First-principles data

orthorhombic Sc5Ru6Sn (Cmmm) by r2SCAN -> Im ε_inter at ħω = 0.5 eV 90, Im ε_inter at ħω = 0.75 eV 38, Im ε_inter at ħω = 1 eV 16, Im ε_inter at ħω = 1.25 eV 9.1, Im ε_inter at ħω = 1.5 eV 7.7, Im ε_inter at ħω = 2 eV 10
orthorhombic Sr3Ag2Au9 (Immm) by r2SCAN -> Im ε_inter at ħω = 0.5 eV 62, Im ε_inter at ħω = 0.75 eV 58, Im ε_inter at ħω = 1 eV 35, Im ε_inter at ħω = 1.25 eV 28, Im ε_inter at ħω = 1.5 eV 22, Im ε_inter at ħω = 2 eV 9.6
YSc2ZrO (P4/mmm) by r2SCAN -> Im ε_inter at ħω = 0.5 eV 63, Im ε_inter at ħω = 0.75 eV 51, Im ε_inter at ħω = 1 eV 35, Im ε_inter at ħω = 1.25 eV 23, Im ε_inter at ħω = 1.5 eV 18, Im ε_inter at ħω = 2 eV 15
Mg4RhPtIn2 (P-6m2) by r2SCAN -> Im ε_inter at ħω = 0.5 eV 51, Im ε_inter at ħω = 0.75 eV 28, Im ε_inter at ħω = 1 eV 16, Im ε_inter at ħω = 1.25 eV 12, Im ε_inter at ħω = 1.5 eV 10, Im ε_inter at ħω = 2 eV 16
Mg2GaBi (P4/mmm) by r2SCAN -> Im ε_inter at ħω = 3 eV 11, Im ε_inter at ħω = 5 eV 3.4
cubic Nb6IrSb (Pm-3) by r2SCAN -> Im ε_inter at ħω = 3 eV 18, Im ε_inter at ħω = 5 eV 11
monoclinic TiPd8In2 (C2/m) by r2SCAN -> Im ε_inter at ħω = 0.5 eV 93, Im ε_inter at ħω = 0.75 eV 60, Im ε_inter at ħω = 1 eV 38, Im ε_inter at ħω = 1.25 eV 34, Im ε_inter at ħω = 1.5 eV 37, Im ε_inter at ħω = 2 eV 30
Hf2Ga3 (Fdd2) by r2SCAN -> Im ε_inter at ħω = 3 eV 16, Im ε_inter at ħω = 5 eV 12
trigonal HfNb3C2As2 (P3m1) by r2SCAN -> Im ε_inter at ħω = 3 eV 14, Im ε_inter at ħω = 5 eV 11
tetragonal Ru2TaGe (I4/mmm) by r2SCAN -> Im ε_inter at ħω = 3 eV 35, Im ε_inter at ħω = 5 eV 14
Ta2NbFe3 (P4/mmm) by r2SCAN -> Im ε_inter at ħω = 3 eV 21, Im ε_inter at ħω = 5 eV 14
Ba3Pd2Au3 (Cmcm) by r2SCAN -> Im ε_inter at ħω = 3 eV 7.9, Im ε_inter at ħω = 5 eV 4.3
tetragonal VMn2Zn (P4/mmm) by r2SCAN -> Im ε_inter at ħω = 0.5 eV 3.8, Im ε_inter at ħω = 0.75 eV 11, Im ε_inter at ħω = 1 eV 17, Im ε_inter at ħω = 1.25 eV 14, Im ε_inter at ħω = 1.5 eV 21, Im ε_inter at ħω = 2 eV 20
monoclinic PtSnSb (P2/m) by r2SCAN -> Im ε_inter at ħω = 3 eV 19, Im ε_inter at ħω = 5 eV 7.5
tetragonal SrLaMg2 (P4/mmm) by r2SCAN -> Im ε_inter at ħω = 0.5 eV 84, Im ε_inter at ħω = 0.75 eV 50, Im ε_inter at ħω = 1 eV 30, Im ε_inter at ħω = 1.25 eV 22, Im ε_inter at ħω = 1.5 eV 18, Im ε_inter at ħω = 2 eV 15
tetragonal La2RhPd3Ga4 (P-4m2) by r2SCAN -> Im ε_inter at ħω = 0.5 eV 83, Im ε_inter at ħω = 0.75 eV 56, Im ε_inter at ħω = 1 eV 44, Im ε_inter at ħω = 1.25 eV 27, Im ε_inter at ħω = 1.5 eV 19, Im ε_inter at ħω = 2 eV 17
tetragonal Y2Cu3GaAl4 (P-4m2) by r2SCAN -> Im ε_inter at ħω = 0.5 eV 58, Im ε_inter at ħω = 0.75 eV 30, Im ε_inter at ħω = 1 eV 19, Im ε_inter at ħω = 1.25 eV 16, Im ε_inter at ħω = 1.5 eV 17, Im ε_inter at ħω = 2 eV 14
orthorhombic Ca2Cu3Ge5 (Ibam) by r2SCAN -> Im ε_inter at ħω = 0.5 eV 66, Im ε_inter at ħω = 0.75 eV 39, Im ε_inter at ħω = 1 eV 32, Im ε_inter at ħω = 1.25 eV 19, Im ε_inter at ħω = 1.5 eV 18, Im ε_inter at ħω = 2 eV 19
TiSe (P-6m2) by r2SCAN -> Im ε_inter at ħω = 3 eV 10, Im ε_inter at ħω = 5 eV 11
monoclinic Ca3Zn2Si4 (C2/m) by r2SCAN -> Im ε_inter at ħω = 0.5 eV 17, Im ε_inter at ħω = 0.75 eV 19, Im ε_inter at ħω = 1 eV 20, Im ε_inter at ħω = 1.25 eV 12, Im ε_inter at ħω = 1.5 eV 10, Im ε_inter at ħω = 2 eV 12
monoclinic SrPd9Ga3 (C2/m) by r2SCAN -> Im ε_inter at ħω = 0.5 eV 74, Im ε_inter at ħω = 0.75 eV 42, Im ε_inter at ħω = 1 eV 30, Im ε_inter at ħω = 1.25 eV 27, Im ε_inter at ħω = 1.5 eV 25, Im ε_inter at ħω = 2 eV 18
hexagonal TiMoGaC (P-6m2) by r2SCAN -> Im ε_inter at ħω = 3 eV 17, Im ε_inter at ħω = 5 eV 13
hexagonal La3Rh2PdSn3 (P-62m) by r2SCAN -> Im ε_inter at ħω = 0.5 eV 23, Im ε_inter at ħω = 0.75 eV 13, Im ε_inter at ħω = 1 eV 20, Im ε_inter at ħω = 1.25 eV 28, Im ε_inter at ħω = 1.5 eV 26, Im ε_inter at ħω = 2 eV 22
ZrAu5 (P-62m) by r2SCAN -> Im ε_inter at ħω = 0.5 eV 58, Im ε_inter at ħω = 0.75 eV 26, Im ε_inter at ħω = 1 eV 13, Im ε_inter at ħω = 1.25 eV 11, Im ε_inter at ħω = 1.5 eV 11, Im ε_inter at ħω = 2 eV 17
hexagonal LaPd6Si4 (P-6m2) by r2SCAN -> Im ε_inter at ħω = 3 eV 12, Im ε_inter at ħω = 5 eV 8.0
tetragonal Fe6Zn2C (P4/mmm) by r2SCAN -> Im ε_inter at ħω = 3 eV 14, Im ε_inter at ħω = 5 eV 7.2
monoclinic Ni3Cu4Zn2 (C2/m) by r2SCAN -> Im ε_inter at ħω = 0.5 eV 48, Im ε_inter at ħω = 0.75 eV 27, Im ε_inter at ħω = 1 eV 24, Im ε_inter at ħω = 1.25 eV 21, Im ε_inter at ħω = 1.5 eV 20, Im ε_inter at ħω = 2 eV 16
triclinic Mg2In3Sn2 (P-1) by r2SCAN -> Im ε_inter at ħω = 3 eV 6.6, Im ε_inter at ħω = 5 eV 1.3
hexagonal YNb6Sn6 (P6/mmm) by r2SCAN -> Im ε_inter at ħω = 0.5 eV 62, Im ε_inter at ħω = 0.75 eV 53, Im ε_inter at ħω = 1 eV 37, Im ε_inter at ħω = 1.25 eV 35, Im ε_inter at ħω = 1.5 eV 29, Im ε_inter at ħω = 2 eV 19
orthorhombic ZnGe2P (Pmm2) by r2SCAN -> Im ε_inter at ħω = 0.5 eV 8.5, Im ε_inter at ħω = 0.75 eV 5.6, Im ε_inter at ħω = 1 eV 5.9, Im ε_inter at ħω = 1.25 eV 5.3, Im ε_inter at ħω = 1.5 eV 3.6, Im ε_inter at ħω = 2 eV 6.6
tetragonal LiPd4HgP (P4/mmm) by r2SCAN -> Im ε_inter at ħω = 3 eV 11, Im ε_inter at ħω = 5 eV 5.1
cubic CaMgAgGa (F-43m) by r2SCAN -> Im ε_inter at ħω = 3 eV 6.0, Im ε_inter at ħω = 5 eV 5.0